First-principles data

Compound, Case, Theory, Remark, Result
α-cristobalite SiO2(101) with 4.9 NH2 per nm², "etch step (*O)3Si(OH) + H2O(g) → (*O)2Si(OH)2 + *OH (H2O breaking the Si-O back bond, with a neighbouring group of the surface as the proton's relay), 1.63 nm² cell", transition-state theory on HSE06-D3(BJ)//r²SCAN+rVV10 with a ωB97M-V cluster correction, "r2SCAN+rVV10 missed its lab check on barriers; a higher saddle may lie on the way; the surface is metastable, as it has a lower form", common logarithm of the rate in s⁻¹ per empty site for crossing the barrier from the gas at 1 Torr and 25 °C -20.5; common logarithm of the rate in s⁻¹ per empty site for crossing the barrier from the gas at 1 Torr and 250 °C -10.9; common logarithm of the rate in s⁻¹ per empty site for crossing the barrier from the gas at 1 Torr and 600 °C -5.7; log10(k/s⁻¹) for barrier crossing from the adsorbed state at 25 °C -17.1; log10(k/s⁻¹) for barrier crossing from the adsorbed state at 250 °C -4.3; log10(k/s⁻¹) for barrier crossing from the adsorbed state at 600 °C 2.5
β-Si3N4(0001) with NH2 and NH coverages of 6.0 and 6.0 nm⁻², "etch step (*N)SnF3 + HCl(g) → *NH + SnClF3(g) (HCl breaking the last Sn-N back bond; once the site has reacted with 2 HF; Sn in place of the reacting Si atom; the site also has a dative bond to *NH; the site also has a dative bond to *NH2), cell area 1.50 nm²", transition-state theory on HSE06-D3(BJ)//r²SCAN+rVV10, r2SCAN+rVV10 missed its lab check on barriers; a higher saddle may lie on the way; the products lie above the transition state; the saddle covers only a later part of the step, common logarithm of the rate in s⁻¹ per empty site for crossing the barrier from the gas at 1 Torr and 250 °C -2.1; common logarithm of the rate in s⁻¹ per empty site for crossing the barrier from the gas at 1 Torr and 600 °C -0.4